Computed values

1. monoclinic W₂OF₈ (space group C2/m, No. 12): HSE06 (remark: doubtful: the cells may be in different spin or electronic states, so their differences needn't come from the stated change) calculated energy band gap 1.06 eV
2. Sr2MnSO6 (space group Fm-3m): HSE06 (remark: not the ground state) cell volume per atom 11.1 Å^3/atom
3. Pb2Fe2OS2F2 (space group I4/mmm): AM05 D(E) averaged from about 0.2 eV below to about 0.2 eV above E_F 0.466 states/eV per atom, spin polarization ratio near the Fermi energy -55.72 %, maximum local spin moment 3.349 μB
4. hexagonal Ag₄Pd₂GaAl (space group P6̄m2, No. 187): AM05 (remark: doubtful: it includes the strain energy of another functional's geometry) enthalpy of formation -0.17 eV/atom
5. BaZnO2 (space group Cmcm), +1% biaxial strain in the (010) plane: DD-r2SCANH calculated energy band gap 4.87 eV
6. trigonal RbScGeBr₆ (space group P312, No. 149): vdW-DF-cx (remark: doubtful) m_e* 4.44 m_e
7. trigonal VSi₂C₃ (space group P3m1, No. 156): PBEsol D(E) averaged from about 0.2 eV below to about 0.2 eV above E_F 0.466 states/eV per atom, spin polarization ratio near the Fermi energy -3.25 %, Voigt–Reuss–Hill shear modulus 115.4 GPa, modulus of elasticity (Hill average) 292.8 GPa, elastic constant C11 429.7 GPa, elastic constant C12 125.4 GPa
8. orthorhombic CdSnPAs (space group I2₁2₁2₁, No. 24), +2% biaxial strain in the (100) plane, other dimensions held: r2SCAN (remark: without LO-TO splitting) highest Γ-point phonon frequency 306 1/cm